With DFT (PBEsol), we obtain for the Fe-Co-In compound Fe2Co3In (C2/m, #12) a mean distance between the indium site and the 14 closest atoms of 2.702 Å.